DFT results

Task: estimate the RPBE//rev-vdW-DF2 result for the reaction COH* → CO* + H* on Ru(0001).
Answer: barrier height from the adsorbed reactant to the transition state 1.12 eV

Q: What does rev-vdW-DF2 give for the dissociation of adsorbed HI into adsorbed H and I on Mo(111) (remark: this method missed its lab check)?
A: The barrier height from the adsorbed reactant to the transition state is 0.11 eV and the Ea,app (from the gas-phase reactant) is -0.68 eV.